Relaxed structures from a DFT study of Sc at the coincidence interface of Mo(110) with Ru(0001)

They can include metastable forms and reference structures, such as a clean host or a free molecule. Learned potentials proposed many of the starting structures, and made any amorphous part.

A slab (Mo90Ru64Sc), relaxed in r2SCAN with the first 31 atoms held:
155
Lattice="-5.4571 -7.7175 0 11.8238 -2.5725 0 0 0 32.57" pbc="T T F"
Ru -0.761 -8.306 12.695
Ru -5.352 -7.652 12.705
Ru 6.519 -7.525 12.748
Ru 1.785 -7.045 12.729
Ru 4.373 -6.079 12.733
Ru -0.421 -5.485 12.729
Ru 6.843 -4.699 12.705
Ru 9.372 -3.754 12.748
Ru 4.515 -3.25 12.744
Ru -0.373 -2.723 12.733
Ru 2.247 -1.647 12.744
Ru 4.053 -8.742 12.829
Ru -2.884 -6.584 12.793
Ru 9.047 -6.485 12.829
Ru 7.027 -2.016 12.793
Ru 2.083 -4.283 12.865
Mo -3.232 -7.916 15
Mo 2.268 -7.928 15.035
Mo 4.991 -7.882 15.046
Mo 7.729 -7.918 15.009
Mo -0.414 -7.815 15.035
Mo 1.317 -5.367 15.029
Mo 6.769 -5.432 15.014
Mo -1.415 -5.324 15.035
Mo 4.04 -5.251 15.029
Mo 9.545 -5.314 15.046
Mo 0.519 -2.761 15.029
Mo 5.887 -2.788 15
Mo 11.263 -2.821 15.014
Mo 3.182 -2.73 15.032
Mo 8.598 -2.745 15.009
Sc 4.558 -3.238 4.563
Ru 5.655 -8.852 6.502
Ru 0.88 -8.382 6.498
Ru -3.867 -7.905 6.5
Ru 8.154 -7.74 6.5
Ru 3.399 -7.257 6.507
Ru -1.387 -6.798 6.507
Ru 5.891 -6.134 6.506
Ru 1.119 -5.642 6.502
Ru 8.382 -4.993 6.508
Ru 3.561 -4.603 6.472
Ru -1.141 -4.049 6.501
Ru 6.22 -3.408 6.471
Ru 1.335 -2.923 6.49
Ru 8.617 -2.296 6.5
Ru 3.796 -1.72 6.471
Ru -0.929 -1.312 6.514
Ru 4.076 -8.711 8.545
Ru -0.684 -8.227 8.529
Ru 6.584 -7.574 8.533
Ru 1.808 -7.077 8.524
Ru -2.965 -6.594 8.528
Ru 4.319 -5.981 8.543
Ru -0.465 -5.479 8.525
Ru 6.811 -4.841 8.535
Ru 2.025 -4.334 8.546
Ru -2.74 -3.892 8.538
Ru 9.314 -3.713 8.536
Ru 4.53 -3.248 8.51
Ru -0.257 -2.757 8.527
Ru 11.815 -2.571 8.511
Ru 7.042 -2.077 8.546
Ru 2.228 -1.641 8.539
Ru 5.654 -8.853 10.637
Ru 0.878 -8.365 10.642
Ru -3.843 -7.888 10.604
Ru 8.152 -7.748 10.627
Ru 3.372 -7.276 10.642
Ru -1.367 -6.78 10.632
Ru 5.912 -6.1 10.639
Ru 1.14 -5.618 10.607
Ru 8.417 -5.017 10.636
Ru 3.626 -4.549 10.633
Ru -1.168 -4.062 10.643
Ru 6.109 -3.355 10.598
Ru 1.313 -2.919 10.647
Ru 8.623 -2.291 10.629
Ru 3.82 -1.829 10.591
Ru -0.905 -1.278 10.631
Mo 6.792 -9.204 17.246
Mo -2.302 -6.621 17.243
Mo 7.699 -4.057 17.246
Mo 4.982 -4.047 17.247
Mo 1.342 -1.47 17.248
Mo 4.076 -1.466 17.247
Mo 6.798 -1.48 17.243
Mo 4.066 -9.2 17.253
Mo 0.434 -6.617 17.275
Mo 3.156 -6.614 17.258
Mo 5.887 -6.627 17.256
Mo 8.61 -6.626 17.254
Mo 10.431 -4.053 17.256
Mo -0.472 -4.048 17.259
Mo 2.252 -4.043 17.262
Mo -3.208 -7.909 19.474
Mo -0.478 -7.906 19.468
Mo 2.252 -7.912 19.474
Mo 4.977 -7.908 19.474
Mo 7.706 -7.912 19.471
Mo -1.394 -5.334 19.473
Mo 1.339 -5.337 19.479
Mo 4.069 -5.333 19.471
Mo 6.794 -5.34 19.468
Mo 9.525 -5.335 19.474
Mo 0.432 -2.761 19.472
Mo 3.162 -2.759 19.472
Mo 5.888 -2.764 19.474
Mo 8.612 -2.765 19.47
Mo 11.341 -2.767 19.468
Mo 4.07 -9.195 21.702
Mo 6.796 -9.194 21.703
Mo -2.298 -6.624 21.7
Mo 0.43 -6.622 21.702
Mo 3.159 -6.623 21.705
Mo 5.886 -6.622 21.701
Mo 8.614 -6.621 21.703
Mo 4.98 -4.05 21.701
Mo 10.435 -4.051 21.701
Mo -0.48 -4.05 21.705
Mo 2.249 -4.049 21.703
Mo 7.707 -4.05 21.703
Mo 1.338 -1.475 21.701
Mo 4.068 -1.478 21.706
Mo 6.794 -1.478 21.7
Mo -3.208 -7.908 23.945
Mo -0.48 -7.91 23.945
Mo 2.249 -7.909 23.945
Mo 4.977 -7.91 23.946
Mo 7.706 -7.908 23.943
Mo -1.389 -5.336 23.945
Mo 1.34 -5.334 23.946
Mo 4.068 -5.336 23.946
Mo 6.797 -5.336 23.946
Mo 9.524 -5.337 23.945
Mo 0.43 -2.764 23.946
Mo 3.159 -2.764 23.943
Mo 5.888 -2.763 23.946
Mo 8.615 -2.763 23.944
Mo 11.344 -2.763 23.946
Mo 1.34 -9.195 26.067
Mo 4.069 -9.194 26.069
Mo 6.795 -9.194 26.068
Mo -2.299 -6.622 26.067
Mo 0.43 -6.622 26.069
Mo 3.158 -6.622 26.066
Mo 5.888 -6.623 26.068
Mo 8.616 -6.621 26.069
Mo 2.248 -4.051 26.07
Mo 7.707 -4.051 26.068
Mo -0.479 -4.049 26.067
Mo 4.976 -4.049 26.067
Mo 10.434 -4.049 26.068
Mo 1.341 -1.478 26.067
Mo 4.068 -1.477 26.067

A slab (Mo90Ru64Sc), relaxed in r2SCAN with the first 31 atoms held:
155
Lattice="-5.4571 -7.7175 0 11.8238 -2.5725 0 0 0 32.57" pbc="T T F"
Ru -0.761 -8.306 12.695
Ru -5.352 -7.652 12.705
Ru 6.519 -7.525 12.748
Ru 1.785 -7.045 12.729
Ru 4.373 -6.079 12.733
Ru -0.421 -5.485 12.729
Ru 6.843 -4.699 12.705
Ru 9.372 -3.754 12.748
Ru 4.515 -3.25 12.744
Ru -0.373 -2.723 12.733
Ru 2.247 -1.647 12.744
Ru 4.053 -8.742 12.829
Ru -2.884 -6.584 12.793
Ru 9.047 -6.485 12.829
Ru 7.027 -2.016 12.793
Ru 2.083 -4.283 12.865
Mo -3.232 -7.916 15
Mo 2.268 -7.928 15.035
Mo 4.991 -7.882 15.046
Mo 7.729 -7.918 15.009
Mo -0.414 -7.815 15.035
Mo 1.317 -5.367 15.029
Mo 6.769 -5.432 15.014
Mo -1.415 -5.324 15.035
Mo 4.04 -5.251 15.029
Mo 9.545 -5.314 15.046
Mo 0.519 -2.761 15.029
Mo 5.887 -2.788 15
Mo 11.263 -2.821 15.014
Mo 3.182 -2.73 15.032
Mo 8.598 -2.745 15.009
Ru 5.663 -8.872 6.511
Ru 0.883 -8.382 6.51
Ru -3.888 -7.896 6.504
Ru 8.157 -7.74 6.501
Ru 3.387 -7.262 6.51
Ru -1.378 -6.783 6.51
Ru 5.893 -6.131 6.517
Ru 1.119 -5.647 6.506
Ru 8.392 -5.009 6.512
Ru 3.622 -4.539 6.501
Ru -1.158 -4.049 6.51
Ru 10.896 -3.881 6.517
Ru 6.125 -3.402 6.503
Ru 1.332 -2.921 6.5
Ru 8.626 -2.281 6.501
Ru 3.842 -1.798 6.5
Ru 4.069 -8.708 8.544
Ru -0.704 -8.227 8.518
Ru 6.582 -7.569 8.536
Ru 1.802 -7.083 8.524
Ru -2.963 -6.595 8.53
Ru 4.302 -5.974 8.529
Ru -0.46 -5.483 8.524
Ru 6.815 -4.826 8.519
Ru 2.04 -4.348 8.531
Ru -2.748 -3.888 8.544
Ru 9.312 -3.712 8.536
Ru 4.531 -3.247 8.519
Ru -0.248 -2.757 8.528
Ru 7.045 -2.096 8.53
Ru 2.246 -1.632 8.518
Ru -0.004 -0.004 8.519
Ru 5.652 -8.852 10.637
Ru 0.877 -8.368 10.634
Ru -3.839 -7.896 10.604
Ru 8.15 -7.75 10.628
Ru 3.374 -7.274 10.642
Ru -1.364 -6.782 10.634
Ru 5.911 -6.1 10.632
Ru 1.142 -5.616 10.608
Ru 8.411 -5.015 10.637
Ru 3.626 -4.55 10.639
Ru -1.166 -4.063 10.642
Ru 6.111 -3.355 10.604
Ru 1.317 -2.92 10.638
Ru 8.619 -2.291 10.629
Ru 3.819 -1.828 10.597
Ru -0.904 -1.281 10.632
Mo 6.792 -9.202 17.246
Mo -2.302 -6.62 17.244
Mo 7.699 -4.057 17.246
Mo 4.982 -4.046 17.245
Mo 1.341 -1.47 17.248
Mo 4.075 -1.466 17.246
Mo 6.798 -1.48 17.244
Mo 4.065 -9.2 17.255
Mo 0.434 -6.617 17.277
Mo 3.157 -6.613 17.258
Mo 5.886 -6.626 17.256
Mo 8.611 -6.625 17.253
Mo 10.431 -4.052 17.256
Mo -0.472 -4.047 17.259
Mo 2.252 -4.042 17.262
Mo -3.207 -7.908 19.475
Mo -0.478 -7.904 19.469
Mo 2.252 -7.911 19.476
Mo 4.977 -7.908 19.475
Mo 7.704 -7.911 19.471
Mo -1.395 -5.332 19.474
Mo 1.339 -5.337 19.48
Mo 4.067 -5.335 19.472
Mo 6.793 -5.338 19.468
Mo 9.524 -5.333 19.475
Mo 0.433 -2.762 19.473
Mo 3.163 -2.759 19.473
Mo 5.889 -2.761 19.475
Mo 8.613 -2.763 19.471
Mo 11.342 -2.767 19.469
Mo 1.337 -9.194 21.7
Mo 4.072 -9.196 21.7
Mo 6.798 -9.194 21.7
Mo -2.3 -6.622 21.698
Mo 0.427 -6.619 21.699
Mo 3.159 -6.62 21.705
Mo 5.887 -6.623 21.704
Mo 8.615 -6.621 21.705
Mo 10.437 -4.051 21.699
Mo -0.482 -4.047 21.703
Mo 2.248 -4.047 21.707
Mo 4.98 -4.049 21.705
Mo 7.708 -4.05 21.707
Mo 1.337 -1.473 21.703
Mo 4.066 -1.475 21.709
Mo -3.212 -7.905 23.947
Mo -0.494 -7.909 23.934
Mo 2.249 -7.907 23.914
Mo 4.99 -7.908 23.935
Mo 7.709 -7.909 23.944
Mo -1.385 -5.337 23.949
Mo 1.335 -5.32 23.936
Mo 4.072 -5.327 23.939
Mo 6.802 -5.338 23.947
Mo 9.526 -5.338 23.946
Mo 0.428 -2.76 23.946
Mo 3.153 -2.758 23.944
Mo 5.882 -2.769 23.939
Mo 8.62 -2.776 23.933
Mo 11.34 -2.759 23.95
Mo 4.976 -4.048 26.048
Mo 4.054 -9.182 26.119
Mo 6.788 -9.197 26.084
Mo -2.292 -6.615 26.082
Mo 0.445 -6.63 26.119
Mo 3.168 -6.609 26.059
Mo 5.902 -6.648 26.086
Mo 8.607 -6.615 26.08
Mo -0.482 -4.051 26.084
Mo 7.738 -4.053 26.086
Mo 2.217 -4.045 26.088
Mo 10.437 -4.044 26.084
Mo 1.35 -1.481 26.078
Mo 6.786 -1.49 26.058
Mo 4.054 -1.447 26.086
Sc 2.24 -7.909 28.217
